compound	system	method	remark	result
isolated slab with 4 metal-atom layers built from bulk P21/c HfO<sub>2</sub> in the (001) orientation	with 2 H2O taken up on each face per 26 Å² cell	r2SCAN+rVV10	not checked against measurements	cation sublattice layer spacing L1–L2 (L1 at the surface, both faces averaged) 2.619 Å; cation sublattice layer spacing L2–L3 (L1 at the surface, both faces averaged) 2.595 Å
slab model of the orthorhombic Pca21 Hf<sub>0.5</sub>Zr<sub>0.5</sub>O<sub>2</sub> (111) surface (free-standing, 5 cation layers)	polar axis c, Hf and Zr in alternate planes, with 1 × (Cl⁻ added on the positive face and H⁺ added on the negative face) per 45 Å² cell	r2SCAN+rVV10	not checked against measurements	distance between cation planes 1 and 2, counting from the positively polarised side 2.952 Å; distance between cation planes 2 and 3, counting from the positively polarised side 2.944 Å; distance between cation planes 3 and 4, counting from the positively polarised side 2.951 Å; distance between cation planes 4 and 5, counting from the positively polarised side 2.937 Å
a free-standing (100) film of 4 cation layers cut from polar orthorhombic (Pca21) ZrO2	polar axis c, bare	r2SCAN+rVV10	not checked against measurements; it may have no barrier to the lower form; only metastable	cation sublattice layer spacing L1–L2 (L1 at the face with the higher vacuum level E<sub>vac</sub>) 2.559 Å; cation sublattice layer spacing L2–L3 (L1 at the face with the higher vacuum level E<sub>vac</sub>) 2.665 Å; cation sublattice layer spacing L3–L4 (L1 at the face with the higher vacuum level E<sub>vac</sub>) 2.671 Å
unsupported w-ZnO(10-10) film (P6_3mc, 6 cation layers)	2×1 cell, with 3 H2O taken up on each face per 34 Å² cell	r2SCAN+rVV10	not checked against measurements	cation sublattice layer spacing L1–L2 (L1 at the surface, both faces averaged) 2.806 Å; cation sublattice layer spacing L2–L3 (L1 at the surface, both faces averaged) 2.799 Å; cation sublattice layer spacing L3–L4 (L1 at the surface, both faces averaged) 2.799 Å
isolated slab of 2 cation layers cleaved from bulk Fm-3m fluorite CeO<sub>2</sub> parallel to (100)	bare	r2SCAN+rVV10	not checked against measurements; it may have no barrier to the lower form; only metastable	cation sublattice layer spacing L1–L2 (L1 at the face with the higher vacuum level E<sub>vac</sub>) 2.682 Å
a free-standing (0001) film of 8 cation layers cut from α (corundum, R-3c) Al2O3	indexed on a 4.8 × 4.8 × 13.0 Å cell, with 1 × (O replaced by NH) on each face per 20 Å² cell	r2SCAN+rVV10	not checked against measurements	cation sublattice layer spacing L1–L2 (L1 at the surface, both faces averaged) 1.718 Å; cation sublattice layer spacing L2–L3 (L1 at the surface, both faces averaged) 2.217 Å; cation sublattice layer spacing L3–L4 (L1 at the surface, both faces averaged) 2.179 Å; cation sublattice layer spacing L4–L5 (L1 at the surface, both faces averaged) 2.151 Å
a free-standing (001) film of 6 cation layers cut from anatase (I41/amd) TiO2	in-plane lattice relaxed, with areas as cut, bare	r2SCAN+rVV10	not checked against measurements	cation sublattice layer spacing L1–L2 (L1 at the surface, both faces averaged) 2.359 Å; cation sublattice layer spacing L2–L3 (L1 at the surface, both faces averaged) 2.663 Å; cation sublattice layer spacing L3–L4 (L1 at the surface, both faces averaged) 2.401 Å
a free-standing (-201) film of 8 cation layers cut from β (C2/m) Ga2O3	indexed on a 12.2 × 3.0 × 5.8 Å cell, bare	r2SCAN+rVV10	not checked against measurements	cation sublattice layer spacing L1–L2 (L1 at the surface, both faces averaged) 1.343 Å; cation sublattice layer spacing L2–L3 (L1 at the surface, both faces averaged) 3.030 Å; cation sublattice layer spacing L3–L4 (L1 at the surface, both faces averaged) 1.832 Å; cation sublattice layer spacing L4–L5 (L1 at the surface, both faces averaged) 2.843 Å
free-standing (110) film of 16 cation layers cut from zinc blende (F-43m) AlN	indexed on a 4.4 × 4.4 × 4.4 Å cell, bare	r2SCAN+rVV10	not checked against measurements	cation sublattice layer spacing L1–L2 (L1 at the surface, both faces averaged) 1.303 Å; cation sublattice layer spacing L2–L3 (L1 at the surface, both faces averaged) 1.603 Å; cation sublattice layer spacing L3–L4 (L1 at the surface, both faces averaged) 1.526 Å; cation sublattice layer spacing L4–L5 (L1 at the surface, both faces averaged) 1.548 Å; cation sublattice layer spacing L5–L6 (L1 at the surface, both faces averaged) 1.541 Å; cation sublattice layer spacing L6–L7 (L1 at the surface, both faces averaged) 1.543 Å